{"compound": "indium gallium oxide (amorphous, 1 In per 5 Ga)", "system": "O atom (neighbours Ga at 1.90 Å (which has 4 O), Ga at 1.93 Å (4 O), Ga at 2.12 Å (5 O), In at 2.20 Å (6 O)), non-defective cell, melt-quench realization 7, spectrum broadened by 1 eV, photon energies calibrated using the experimental ZnO peak", "method": "r2SCAN with a full core hole", "remark": "such values missed their lab check; a learned potential made the glass", "X-ray absorption onset E_onset at the O K edge (0.25 Mb criterion) [eV]": 532.99, "centroid energy of the O K-edge absorption spectrum between 528 and 548 eV [eV]": 538.73, "1st peak energy in O K-XANES (of 2 peaks) [eV]": 534.5, "energy of the 2nd of 2 maxima in the oxygen K-edge X-ray absorption spectrum [eV]": 537.4}
{"compound": "amorphous In-Ga-Zn oxide (In:Ga:Zn = 2:3:1)", "system": "O atom (neighbours Ga at 1.79 Å (which has 4 O), In at 2.09 Å (6 O); 3.47 Å from the defect) at an O vacancy (charge +2; the missing O was bonded to 1 In, 1 Ga and 1 Zn; nearest metals In at 2.8 Å, Zn at 2.9 Å, Ga at 3.1 Å, In at 3.3 Å and Ga at 3.5 Å), 1 eV broadening, energy scale calibrated to ZnO's measured peak", "method": "r2SCAN with half a core hole", "remark": "such values missed their lab check; a learned potential made the glass; includes a lasting rearrangement of the glass", "X-ray absorption onset E_onset at the O K edge (0.25 Mb criterion) [eV]": 531.24, "centroid energy of the O K-edge absorption spectrum between 528 and 548 eV [eV]": 538.54, "1st peak energy in O K-XANES (of 3 peaks) [eV]": 534.7, "energy of the 2nd of 3 maxima in the oxygen K-edge X-ray absorption spectrum [eV]": 540.0, "O K-edge photoabsorption peak location (no. 3 of 3) [eV]": 546.4}
{"compound": "a-InGaZnO (In:Ga:Zn = 1:4:1)", "system": "O atom (neighbours Ga at 1.85 Å (which has 4 O), Ga at 1.88 Å (4 O), Ga at 1.89 Å (5 O); 3.83 Å from the defect) at an O vacancy (charge +2; the missing O was bonded to 1 In and 2 Ga; nearest metals Ga at 2.1 Å, In at 2.1 Å, Ga at 2.6 Å, Ga at 3.0 Å and In at 3.5 Å), broadening width 1 eV, energies corrected to reproduce the experimental peak in ZnO", "method": "r2SCAN with half a core hole", "remark": "such values missed their lab check; a learned potential made the glass", "X-ray absorption onset E_onset at the O K edge (0.25 Mb criterion) [eV]": 533.13, "centroid energy of the O K-edge absorption spectrum between 528 and 548 eV [eV]": 539.57, "1st peak energy in O K-XANES (of 3 peaks) [eV]": 535.7, "energy of the 2nd of 3 maxima in the oxygen K-edge X-ray absorption spectrum [eV]": 539.1, "O K-edge photoabsorption peak location (no. 3 of 3) [eV]": 543.9}
{"compound": "a-InGaZnO (In:Ga:Zn = 1:2:1)", "system": "O atom (neighbours Ga at 1.81 Å (which has 4 O), In at 2.07 Å (4 O), In at 2.42 Å (6 O); 2.03 Å from the defect) at an O vacancy (charge +2; the missing O was bonded to 1 In and 2 Ga; nearest metals Ga at 2.0 Å, In at 2.4 Å, Ga at 3.0 Å, Ga at 3.1 Å and Ga at 3.2 Å), broadening width 1 eV, energies corrected to reproduce the experimental peak in ZnO", "method": "r2SCAN with half a core hole", "remark": "such values missed their lab check; a learned potential made the glass", "X-ray absorption onset E_onset at the O K edge (0.25 Mb criterion) [eV]": 531.31, "centroid energy of the O K-edge absorption spectrum between 528 and 548 eV [eV]": 538.39, "1st peak energy in O K-XANES (of 4 peaks) [eV]": 533.2, "energy of the 2nd of 4 maxima in the oxygen K-edge X-ray absorption spectrum [eV]": 536.1, "O K-edge photoabsorption peak location (no. 3 of 4) [eV]": 538.4, "position of the 4th of 4 absorption peaks at the O K edge [eV]": 543.8}
{"compound": "amorphous In-Zn oxide (In:Zn = 1:5)", "system": "O atom (neighbours Zn at 1.93 Å (which has 4 O), Zn at 2.04 Å (4 O), Zn at 2.07 Å (4 O), In at 2.18 Å (5 O)), defect-free, quenched sample 3, 1 eV broadening, energy scale calibrated to ZnO's measured peak", "method": "r2SCAN with a full core hole", "remark": "such values missed their lab check; a learned potential made the glass", "X-ray absorption onset E_onset at the O K edge (0.25 Mb criterion) [eV]": 531.39, "centroid energy of the O K-edge absorption spectrum between 528 and 548 eV [eV]": 538.60, "1st peak energy in O K-XANES (of 5 peaks) [eV]": 532.8, "energy of the 2nd of 5 maxima in the oxygen K-edge X-ray absorption spectrum [eV]": 537.4, "O K-edge photoabsorption peak location (no. 3 of 5) [eV]": 541.1, "position of the 4th of 5 absorption peaks at the O K edge [eV]": 543.2}
{"compound": "gallium zinc oxide (amorphous, 1 Ga per 2 Zn)", "system": "O atom (neighbours Ga at 1.86 Å (which has 5 O), Zn at 1.95 Å (4 O), Zn at 1.97 Å (4 O), Zn at 2.05 Å (4 O)), non-defective cell, melt-quench realization 6, spectrum broadened by 1 eV, photon energies calibrated using the experimental ZnO peak", "method": "r2SCAN with a full core hole", "remark": "such values missed their lab check; a learned potential made the glass", "X-ray absorption onset E_onset at the O K edge (0.25 Mb criterion) [eV]": 533.01, "centroid energy of the O K-edge absorption spectrum between 528 and 548 eV [eV]": 538.72, "1st peak energy in O K-XANES (of 2 peaks) [eV]": 537.1, "energy of the 2nd of 2 maxima in the oxygen K-edge X-ray absorption spectrum [eV]": 540.7}
{"compound": "a-InGaZnO4 (low density, 4.75 g/cc)", "system": "O atom (of a hydroxyl; neighbours Ga at 1.96 Å (which has 4 O), In at 2.20 Å (6 O), In at 2.49 Å (6 O); H at 0.982 Å; 0.98 Å from the defect) at interstitial H (charge +1; as a hydroxyl; nearest metals Zn at 2.4 Å, Ga at 2.5 Å, Ga at 2.6 Å, In at 2.8 Å and In at 3.0 Å), broadening width 1 eV, energies corrected to reproduce the experimental peak in ZnO", "method": "r2SCAN with half a core hole", "remark": "such values missed their lab check; a learned potential made the glass; includes a lasting rearrangement of the glass", "X-ray absorption onset E_onset at the O K edge (0.25 Mb criterion) [eV]": 533.36, "centroid energy of the O K-edge absorption spectrum between 528 and 548 eV [eV]": 540.16, "energy of the sole O K-edge XANES peak [eV]": 539.4}
{"compound": "gallium zinc oxide (amorphous, 1 Ga per 5 Zn)", "system": "mean spectrum of 8 random O atoms, non-defective cell, melt-quench realization 4, spectrum broadened by 1 eV, photon energies calibrated using the experimental ZnO peak", "method": "r2SCAN with a full core hole", "remark": "such values missed their lab check; a learned potential made the glass", "X-ray absorption onset E_onset at the O K edge (0.25 Mb criterion) [eV]": 532.18, "centroid energy of the O K-edge absorption spectrum between 528 and 548 eV [eV]": 538.50, "energy of the sole O K-edge XANES peak [eV]": 534.6}
{"compound": "indium gallium oxide (amorphous, 3 In per 1 Ga)", "system": "O atom (neighbours In at 2.12 Å (which has 5 O), In at 2.22 Å (6 O), In at 2.26 Å (6 O), In at 2.26 Å (6 O); 2.33 Å from the defect) at an O vacancy (charge +2; the missing O was bonded to 2 In and 1 Ga; nearest metals Ga at 2.3 Å, In at 2.5 Å, In at 2.5 Å, Ga at 2.6 Å and In at 2.9 Å), broadening width 1 eV, energies corrected to reproduce the experimental peak in ZnO", "method": "r2SCAN with a full core hole", "remark": "such values missed their lab check; a learned potential made the glass", "X-ray absorption onset E_onset at the O K edge (0.25 Mb criterion) [eV]": 531.72, "centroid energy of the O K-edge absorption spectrum between 528 and 548 eV [eV]": 538.08, "1st peak energy in O K-XANES (of 2 peaks) [eV]": 533.8, "energy of the 2nd of 2 maxima in the oxygen K-edge X-ray absorption spectrum [eV]": 539.0}
{"compound": "a-InGaZnO (In:Ga:Zn = 3:2:1)", "system": "mean spectrum of 8 random O atoms, non-defective cell, melt-quench realization 3, spectrum broadened by 1 eV, photon energies calibrated using the experimental ZnO peak", "method": "LAK with a full core hole on r2SCAN geometries", "remark": "such values missed their lab check; a learned potential made the glass", "X-ray absorption onset E_onset at the O K edge (0.25 Mb criterion) [eV]": 532.00, "centroid energy of the O K-edge absorption spectrum between 528 and 548 eV [eV]": 538.54, "1st peak energy in O K-XANES (of 2 peaks) [eV]": 534.0, "energy of the 2nd of 2 maxima in the oxygen K-edge X-ray absorption spectrum [eV]": 538.2}
{"compound": "gallium zinc oxide (amorphous, 5 Ga per 1 Zn)", "system": "O atom (of a hydroxyl; neighbours Ga at 1.90 Å (which has 4 O), Ga at 2.04 Å (5 O); H at 0.982 Å; 0.98 Å from the defect) at interstitial H (charge +1; as a hydroxyl; nearest metals Ga at 2.3 Å, Ga at 2.4 Å, Ga at 2.6 Å, Zn at 2.6 Å and Ga at 3.1 Å), broadening width 1 eV, energies corrected to reproduce the experimental peak in ZnO", "method": "LAK with a full core hole on r2SCAN geometries", "remark": "such values missed their lab check; a learned potential made the glass", "X-ray absorption onset E_onset at the O K edge (0.25 Mb criterion) [eV]": 534.23, "centroid energy of the O K-edge absorption spectrum between 528 and 548 eV [eV]": 539.64, "energy of the sole O K-edge XANES peak [eV]": 536.7}
{"compound": "amorphous In-Ga-Zn oxide (In:Ga:Zn = 3:1:2)", "system": "O atom (of a hydroxyl; neighbours In at 2.21 Å (which has 5 O), In at 2.26 Å (6 O), In at 2.37 Å (6 O); H at 0.966 Å; 0.97 Å from the defect) at interstitial H (charge +1; as a hydroxyl; nearest metals Ga at 2.7 Å, In at 2.8 Å, In at 2.8 Å, In at 2.8 Å and Zn at 2.9 Å), 1 eV broadening, energy scale calibrated to ZnO's measured peak", "method": "LAK with a full core hole on r2SCAN geometries", "remark": "such values missed their lab check; a learned potential made the glass; includes a lasting rearrangement of the glass", "X-ray absorption onset E_onset at the O K edge (0.25 Mb criterion) [eV]": 532.97, "centroid energy of the O K-edge absorption spectrum between 528 and 548 eV [eV]": 539.13, "1st peak energy in O K-XANES (of 3 peaks) [eV]": 534.9, "energy of the 2nd of 3 maxima in the oxygen K-edge X-ray absorption spectrum [eV]": 541.0, "O K-edge photoabsorption peak location (no. 3 of 3) [eV]": 544.1}
{"compound": "amorphous In-Ga-Zn oxide (In:Ga:Zn = 1:3:6)", "system": "O atom (neighbours Zn at 1.95 Å (which has 4 O), Zn at 1.97 Å (4 O), In at 2.14 Å (5 O), In at 2.28 Å (4 O); 3.15 Å from the defect) at an O vacancy (charge 0; the missing O was bonded to 3 In and 1 Zn; nearest metals In at 2.0 Å, Zn at 2.4 Å, In at 2.5 Å, In at 2.5 Å and In at 3.0 Å), 1 eV broadening, energy scale calibrated to ZnO's measured peak", "method": "r2SCAN with half a core hole", "remark": "such values missed their lab check; a learned potential made the glass; it may ionize in a larger cell", "X-ray absorption onset E_onset at the O K edge (0.25 Mb criterion) [eV]": 530.63, "centroid energy of the O K-edge absorption spectrum between 528 and 548 eV [eV]": 538.17, "1st peak energy in O K-XANES (of 3 peaks) [eV]": 534.8, "energy of the 2nd of 3 maxima in the oxygen K-edge X-ray absorption spectrum [eV]": 537.2, "O K-edge photoabsorption peak location (no. 3 of 3) [eV]": 546.0}
{"compound": "a-InGaZnO (In:Ga:Zn = 2:1:3)", "system": "O atom (neighbours Zn at 1.81 Å (which has 3 O), Zn at 1.85 Å (4 O), Zn at 1.94 Å (4 O)), non-defective cell, melt-quench realization 5, spectrum broadened by 1 eV, photon energies calibrated using the experimental ZnO peak", "method": "r2SCAN with half a core hole", "remark": "such values missed their lab check; a learned potential made the glass", "X-ray absorption onset E_onset at the O K edge (0.25 Mb criterion) [eV]": 531.82, "centroid energy of the O K-edge absorption spectrum between 528 and 548 eV [eV]": 539.16, "1st peak energy in O K-XANES (of 3 peaks) [eV]": 533.3, "energy of the 2nd of 3 maxima in the oxygen K-edge X-ray absorption spectrum [eV]": 536.4, "O K-edge photoabsorption peak location (no. 3 of 3) [eV]": 546.9}
{"compound": "amorphous Ga-Zn oxide (Ga:Zn = 2:1)", "system": "O atom (neighbours Ga at 1.85 Å (which has 4 O), Ga at 1.88 Å (5 O), Ga at 1.93 Å (4 O); 2.61 Å from the defect) at an O vacancy (charge 0; the missing O was bonded to 2 Ga and 1 Zn; nearest metals Ga at 1.4 Å, Zn at 1.7 Å, Ga at 1.8 Å, Zn at 3.3 Å and Ga at 3.5 Å), 1 eV broadening, energy scale calibrated to ZnO's measured peak", "method": "r2SCAN with a full core hole", "remark": "such values missed their lab check; a learned potential made the glass", "X-ray absorption onset E_onset at the O K edge (0.25 Mb criterion) [eV]": 532.48, "centroid energy of the O K-edge absorption spectrum between 528 and 548 eV [eV]": 538.99, "1st peak energy in O K-XANES (of 3 peaks) [eV]": 534.7, "energy of the 2nd of 3 maxima in the oxygen K-edge X-ray absorption spectrum [eV]": 537.0, "O K-edge photoabsorption peak location (no. 3 of 3) [eV]": 541.5}
{"compound": "amorphous In2O3", "system": "O atom (neighbours In at 2.16 Å (which has 5 O), In at 2.17 Å (5 O), In at 2.21 Å (5 O), In at 2.22 Å (6 O)), defect-free, quenched sample 6, 1 eV broadening, energy scale calibrated to ZnO's measured peak", "method": "LAK with a full core hole on r2SCAN geometries", "remark": "such values missed their lab check; a learned potential made the glass", "X-ray absorption onset E_onset at the O K edge (0.25 Mb criterion) [eV]": 531.79, "centroid energy of the O K-edge absorption spectrum between 528 and 548 eV [eV]": 538.01, "1st peak energy in O K-XANES (of 4 peaks) [eV]": 533.5, "energy of the 2nd of 4 maxima in the oxygen K-edge X-ray absorption spectrum [eV]": 536.5, "O K-edge photoabsorption peak location (no. 3 of 4) [eV]": 538.9, "position of the 4th of 4 absorption peaks at the O K edge [eV]": 543.9}